Simulation summary

According to r2SCAN+U, FeTi2O5 (Cmcm) has a shear modulus μ of 66 GPa and an elastic modulus (E) of 177 GPa.